Formula & Functional & Remark & Excess energy of Bi on a substitutional site over the most favorable Bi configuration there [eV] & Excess energy of the Bi_Cu–V_Cu defect complex over the most favorable Bi state there [eV] \\
\hline
Bi diffusing along the Σ11 (113)[1$\bar{1}$0] STGB of fcc Cu & r²SCAN & this method missed its lab check & 0.00 & 0.05 \\